Calculated properties

When BaZr(BO3)2 (R-3) is calculated with r²SCAN, the stiffness coefficient c11 is 242 GPa, the stiffness coefficient c12 is 74.6 GPa, the stiffness coefficient c13 is 68.4 GPa, the stiffness coefficient c33 is 87.7 GPa, the stiffness coefficient c44 is 24.3 GPa and the stiffness coefficient c14 is 11.3 GPa. When hexagonal CdRaGe (P6₃/mmc) is calculated with r²SCAN, the total DOS at the Fermi energy calculated with SOC is 0.10 per eV per atom. We ran r2SCAN+rVV10 on monoclinic PaMnKSe₄ (P2₁/m) and found that its mean Bader atomic volume of potassium is 22.2 Å3, its mean Bader atomic volume of manganese is 13.4 Å3, its mean Bader atomic volume of protactinium is 20.5 Å3 and its mean Bader atomic volume of selenium is 34.2 Å3. We ran r2SCAN+rVV10 on triclinic C₁₂H₁₀Br₃N₂Sb (P-1) and found that its average electron effective mass is 4.40 m0.